First-principles data

We ran r2SCAN+rVV10 on HfSb2 (space group Immm) (no spin) and found that its theoretical density is 9.49 g/cm³, its E$_{coh}$ is 4.49 eV atom⁻¹ and its density of states at the Fermi energy is 0.456 per eV per atom.
We ran r²SCAN on the (11$\bar{2}$6) facet of Si$_2$BP (space group R3m) and found that its surface energy σ is 1.03 J m⁻².
We ran r²SCAN on the (001) surface of Ti2Ag (space group I4/mmm) and found that its surface energy σ is 1.42 J m⁻².
When La4N2Cl (space group R-3m) is calculated with r2SCAN+rVV10, the isolated-layer ionization energy IE (work function if metallic) is 3.35 eV, the vacuum level offset ΔE$_{vac}$ between the two sides of an isolated layer is 0.00 eV, the computed E$_g$(monolayer) − E$_g$(bulk) is 0.00 eV, the net magnetic moment per unit area of a freestanding monolayer is 9.7 μB per nm² and the area-normalized exfoliation energy is 85.5 meV/Å^2.
We ran r²SCAN on the (11$\bar{1}$) facet of ZrNb$_2$C$_2$ (space group C2/c) and found that its surface energy σ is 2.25 J m⁻².
When CeNiBi (space group F$\bar{4}$3m) is calculated with HSE, the computed E$_g$^dir is 1.43 eV.
When the (021) facet of Y$_3$Pt (space group Pnma) is calculated with r²SCAN, the surface energy σ is 1.12 J m⁻².
When Sb2Se2S (space group Pnma) is calculated with r2SCAN+rVV10, the E$_{form}$ is -0.30 eV atom⁻¹.
We ran GGA-PBEsol on 211 MAX phase Cr$_2$AlC and found that its net magnetization is 0.00 Bohr magnetons per atom.
When the (103) facet of 1212-type TlSr$_2$CaCu$_2$O$_7$ is calculated with r²SCAN, the surface energy σ is 1.07 J m⁻².
When NaGe$_3$P$_3$ (space group Pmc2$_1$) is calculated with r²SCAN, the net magnetization is 0.00 Bohr magnetons per atom.
We ran revTPSS on Mn$_5$Ge (space group Cmmm) and found that its E$_{form}$ is -0.14 eV atom⁻¹.
When the (121) facet of ordered AuI$_{1.5}$Cl$_{0.5}$ (space group P$\bar{1}$) is calculated with r2SCAN+rVV10 (remark: perhaps lowered by a distortion), the surface energy σ is 0.22 J m⁻².
We ran r²SCAN on NbHfO4 (space group No. 109) and found that its theoretical density is 7.54 g/cm³, its E$_{compound}$ − E$_{competing}$ phases is 87 meV/atom and its E$_{coh}$ is 7.24 eV atom⁻¹.
When ScGaO$_3$ (space group Pm$\bar{3}$m) is calculated with HSE, the net magnetization is 0.00 Bohr magnetons per atom.
When ZnAl$_4$As$_4$Se (space group R3m) is calculated with r2SCAN+rVV10, the net magnetization is 0.00 Bohr magnetons per atom.
We ran HSE on WGe$_2$ (space group I4/mmm) and found that its computed E$_g$ is 0.00 eV.
When SrNiAl$_4$Si$_2$ (space group P4/mmm) is calculated with r²SCAN, the volume is 17.6 Å³ per atom.
We ran r²SCAN on the (10$\bar{1}$) facet of Ti$_2$S$_3$ (space group C2/m) and found that its surface energy σ is 0.47 J m⁻².
We ran r2SCAN+U on LiFeBO$_3$ (space group C2/c) and found that its net magnetization is 0.00 Bohr magnetons per atom.
We ran r2SCAN+rVV10 on Li2AgF3 (space group P-3m1) and found that its bulk modulus B$_0$ is 82 GPa.
When Ca$_3$La(CN$_2$)$_2$F$_5$ (space group Cm) is calculated with a fit to the RPA's screening (on r2SCAN's bands), the range-separation parameter is 1.41 Å⁻¹.
We ran diffusion Monte Carlo on cohesion (with LDA's fixed nodes) on BaP$_3$ (space group P2$_1$/c) and found that its atomisation energy per atom calculated with diffusion QMC is 3.76 eV atom⁻¹.
We ran r²SCAN on the (113) surface of Co8Pt3 (space group C2/m) and found that its surface energy σ is 1.93 J m⁻².